ZnKAs [P6<sub>3</sub>/mmc], under uniaxial strain of +1% in the [0001] direction / GGA-PBEsol / average strain perpendicular to the loading direction -0.063 %
wurtzite zinc sulfide [P6<sub>3</sub>mc], under uniaxial strain of +1% in the [0001] direction / GGA-PBEsol / average strain perpendicular to the loading direction -0.238 %
wurtzite aluminum nitride, under uniaxial strain of -0.75% in the [11-20] direction / GGA-PBEsol / average strain perpendicular to the loading direction 0.189 %
otavite (CdCO3) [R-3c], -0.75% uniaxial strain along [0001] / GGA-PBEsol / average strain perpendicular to the loading direction 0.207 %
Cd<sub>2</sub>SSe [P-4m2], under uniaxial strain of +2% in the [001] direction / GGA-PBEsol / average strain perpendicular to the loading direction -0.832 %
GeSiC2 [P-4m2], +1% uniaxial strain along [001] / GGA-PBEsol / average strain perpendicular to the loading direction -0.254 %
rhombohedral aluminum carbide [R-3m], under uniaxial strain of +1.5% in the [0001] direction / GGA-PBEsol / average strain perpendicular to the loading direction -0.170 %
HfSiC<sub>2</sub> [P3m1], under uniaxial strain of -2.4% in the [1-100] direction / GGA-PBEsol / average strain perpendicular to the loading direction 0.748 %
hcp silver [P6<sub>3</sub>/mmc], under uniaxial strain of +3% in the [1-100] direction / GGA-PBEsol / average strain perpendicular to the loading direction -1.052 %
GaBAs2 [R3m], +3% uniaxial strain along [0001] / GGA-PBEsol / average strain perpendicular to the loading direction -0.576 %
NiAs-type CuSn, under uniaxial strain of +2% in the [0001] direction / GGA-PBEsol / average strain perpendicular to the loading direction -0.531 %
wurtzite boron phosphide, under uniaxial strain of +3% in the [0001] direction / GGA-PBEsol / average strain perpendicular to the loading direction -0.155 %
InScN<sub>2</sub> [R3m], under uniaxial strain of +2.25% in the [11-20] direction / GGA-PBEsol / average strain perpendicular to the loading direction -0.808 %
AlBPSb [P3m1], +0.8% uniaxial strain along [0001] / GGA-PBEsol / average strain perpendicular to the loading direction -0.112 %
hcp scandium, under uniaxial strain of -1.5% in the [0001] direction / GGA-PBEsol / average strain perpendicular to the loading direction 0.295 %
α-germanium telluride, under uniaxial strain of -1% in the [1-100] direction / r2SCAN meta-GGA / average strain perpendicular to the loading direction 0.384 %
Ge<sub>2</sub>SiC [P-4m2], under uniaxial strain of -1% in the [001] direction / r2SCAN meta-GGA / average strain perpendicular to the loading direction 0.263 %
ruthenium dioxide [P4<sub>2</sub>/mnm], under uniaxial strain of +2.25% in the [110] direction / GGA-PBEsol / average strain perpendicular to the loading direction -0.371 %
K2NiF4-type barium orthostannate, under uniaxial strain of -0.8% in the [001] direction / GGA-PBEsol / average strain perpendicular to the loading direction 0.239 %
B<sub>2</sub>NP [P-4m2], under uniaxial strain of -1% in the [001] direction / r2SCAN meta-GGA / average strain perpendicular to the loading direction 0.204 %
Ruddlesden-Popper strontium orthotitanate [I4/mmm], under uniaxial strain of -0.5% in the [001] direction / GGA-PBEsol / average strain perpendicular to the loading direction 0.133 %
ε-dititanium nitride [P4<sub>2</sub>/mnm], under uniaxial strain of +1.6% in the [110] direction / GGA-PBEsol / average strain perpendicular to the loading direction -0.300 %
silver aluminum sulfide [P3m1], under uniaxial strain of -0.75% in the [0001] direction / GGA-PBEsol / average strain perpendicular to the loading direction 0.241 %
tetragonal lanthanum dicarbide [I4/mmm], under uniaxial strain of -1% in the [110] direction / GGA-PBEsol / average strain perpendicular to the loading direction 0.171 %
stishovite (silica), under uniaxial strain of +2% in the [110] direction / GGA-PBEsol / average strain perpendicular to the loading direction -0.178 %
hexagonal molybdenum phosphide, under uniaxial strain of -0.5% in the [11-20] direction / GGA-PBEsol / average strain perpendicular to the loading direction 0.127 %
Sn<sub>2</sub>GeSi [P-4m2], under uniaxial strain of +1% in the [001] direction / r2SCAN meta-GGA / average strain perpendicular to the loading direction -0.288 %
gamma-titanium aluminide, under uniaxial strain of -1% in the [110] direction / GGA-PBEsol / average strain perpendicular to the loading direction 0.359 %
rhombohedral potassium niobate [R3m], under uniaxial strain of +0.5% in the [0001] direction / GGA-PBEsol / average strain perpendicular to the loading direction -0.106 %
ZnBeS<sub>2</sub> [P3m1], under uniaxial strain of +1% in the [0001] direction / GGA-PBEsol / average strain perpendicular to the loading direction -0.224 %
AlGaN<sub>2</sub> [R3m], under uniaxial strain of +1% in the [1-100] direction / GGA-PBEsol / average strain perpendicular to the loading direction -0.245 %
Al<sub>2</sub>GaP<sub>2</sub>Sb [P3m1], under uniaxial strain of +3% in the [0001] direction / GGA-PBEsol / average strain perpendicular to the loading direction -0.572 %